DFT results

Compound & System & Method & Remark & Result \\
\hline
amorphous InGaZnO₄ & Zn atom (neighbours O at 1.90, 1.97 and 2.03 Å; H at 1.65 Å; nearest metal Ga at 2.97 Å; 1.65 Å from the defect) at an O vacancy holding two H (charge +2; as one H on metal and a hydroxyl; the missing O was bonded to 3 In and 1 Zn; nearest metals Zn at 1.7 Å, In at 2.2 Å, In at 2.3 Å, In at 2.5 Å and Zn at 3.0 Å) & LAK on r²SCAN geometries & such values missed their lab check; a learned potential made the glass & ⁶⁷Zn quadrupolar coupling constant C_Q -20.6 MHz; electric-field-gradient (EFG) asymmetry η 0.60 \\
amorphous In-Ga-Zn oxide (In:Ga:Zn = 1:3:6) & Zn atom (bonded to 5 O; 2.75 Å from the defect) at interstitial H (charge -1; as a hydroxyl; nearest metals Ga at 2.4 Å, Zn at 2.5 Å, Zn at 2.6 Å, Zn at 2.7 Å and Ga at 2.9 Å) & HSE06 on r²SCAN geometries & such values missed their lab check; a learned potential made the glass; metals trap two of the electrons, and in HSE06 such forms are almost never as stable as charge +1; includes a lasting rearrangement of the glass & ⁶⁷Zn quadrupolar coupling constant C_Q 10.3 MHz \\
amorphous phase of In-Ga-Zn-O with 2:1:1 cation stoichiometry & Zn atom (bonded to 3 O; to 4 O without the defect; 2.53 Å from the defect) at interstitial H (charge -1; as a hydroxyl; nearest metals Zn at 2.5 Å, Zn at 2.6 Å, In at 2.6 Å, In at 2.8 Å and Ga at 2.8 Å) & LAK on r²SCAN geometries & such values missed their lab check; a learned potential made the glass; metals trap two of the electrons, and in HSE06 such forms are almost never as stable as charge +1; includes a lasting rearrangement of the glass & ⁶⁷Zn quadrupolar coupling constant C_Q -19.4 MHz \\
amorphous indium-zinc oxide (1:1 In:Zn) & Zn atom (bonded to 4 O at 1.98 to 2.00 Å), sample 4, generated by quenching, no defect introduced & HSE06 on r²SCAN geometries & such values missed their lab check; a learned potential made the glass & ⁶⁷Zn quadrupolar coupling constant C_Q -11.2 MHz \\
amorphous indium-zinc oxide (1:3 In:Zn) & Zn atom (bonded to 4 O; 2.67 Å from the defect) at interstitial H (charge -1; as H on metal; nearest metals In at 2.0 Å, In at 2.1 Å, Zn at 2.4 Å, Zn at 2.6 Å and Zn at 2.7 Å) & HSE06 on r²SCAN geometries & such values missed their lab check; a learned potential made the glass; usually not the lowest form at this charge & ⁶⁷Zn quadrupolar coupling constant C_Q 23.3 MHz \\
amorphous Ga-Zn oxide (Ga:Zn = 1:2) & Zn atom (bonded to 4 O; 3.97 Å from the defect) (the lower in coupling of 2 such) at an O vacancy holding one H (charge -1; as H on metal; the missing O was bonded to 2 Ga and 1 Zn; nearest metals Ga at 1.6 Å, Ga at 1.7 Å, Zn at 2.1 Å, Zn at 2.6 Å and Zn at 3.5 Å) & DFT-r2SCAN & such values missed their lab check; a learned potential made the glass; metals trap two of the electrons, and in HSE06 such forms are almost never as stable as charge +1 & ⁶⁷Zn quadrupolar coupling constant C_Q 23.4 MHz; electric-field-gradient (EFG) asymmetry η 0.87 \\
amorphous phase of In-Ga-Zn-O with 1:1:4 cation stoichiometry & Zn atom (bonded to 4 O; 3.62 Å from the defect) at interstitial H (charge +1; as a hydroxyl; nearest metals Ga at 2.4 Å, Zn at 2.6 Å, In at 2.6 Å, Ga at 3.1 Å and Ga at 3.5 Å) & DFT-r2SCAN & such values missed their lab check; a learned potential made the glass & ⁶⁷Zn quadrupolar coupling constant C_Q 21.1 MHz; electric-field-gradient (EFG) asymmetry η 0.70 \\
amorphous gallium-zinc oxide (1:5 Ga:Zn) & Zn atom (bonded to 3 O at 1.85 to 1.98 Å), sample 2, generated by quenching, no defect introduced & LAK on r²SCAN geometries & such values missed their lab check; a learned potential made the glass & ⁶⁷Zn quadrupolar coupling constant C_Q 50.1 MHz \\
amorphous phase of In-Ga-Zn-O with 3:1:2 cation stoichiometry & Zn atom (bonded to 4 O and 1 H; to 4 O without the defect; 1.72 Å from the defect) at interstitial H (charge -1; as H on metal; nearest metals Zn at 1.7 Å, Zn at 1.7 Å, In at 3.0 Å, In at 3.2 Å and Ga at 3.3 Å) & DFT-r2SCAN & such values missed their lab check; a learned potential made the glass; the structure isn't a minimum in HSE06; usually not the lowest form at this charge; includes a lasting rearrangement of the glass & ⁶⁷Zn quadrupolar coupling constant C_Q 14.4 MHz; electric-field-gradient (EFG) asymmetry η 0.47 \\
amorphous phase of In-Ga-Zn-O with 5:1:6 cation stoichiometry & Zn atom (bonded to 4 O; to 5 O without the defect; 2.03 Å from the defect) at an O vacancy (charge +2; the missing O was bonded to 1 In, 1 Ga and 2 Zn; nearest metals Zn at 2.0 Å, Ga at 2.1 Å, In at 2.3 Å, Zn at 2.8 Å and Zn at 3.0 Å) & DFT-r2SCAN & such values missed their lab check; a learned potential made the glass & ⁶⁷Zn quadrupolar coupling constant C_Q 17.9 MHz; electric-field-gradient (EFG) asymmetry η 0.82 \\
amorphous gallium-zinc oxide (2:1 Ga:Zn) & Zn atom (bonded to 4 O; 3.11 Å from the defect) at an O vacancy holding two H (charge 0; as two H on metals; the missing O was bonded to 3 Ga; nearest metals Ga at 1.9 Å, Ga at 2.0 Å, Ga at 2.4 Å, Ga at 3.3 Å and Ga at 3.4 Å) & LAK on r²SCAN geometries & such values missed their lab check; a learned potential made the glass & ⁶⁷Zn quadrupolar coupling constant C_Q 17.1 MHz \\
amorphous phase of In-Ga-Zn-O with 2:1:3 cation stoichiometry & Zn atom (bonded to 4 O at 1.90 to 2.06 Å), sample 2, generated by quenching, no defect introduced & r²SCAN with semicore states & such values missed their lab check; a learned potential made the glass & ⁶⁷Zn quadrupolar coupling constant C_Q -23.6 MHz \\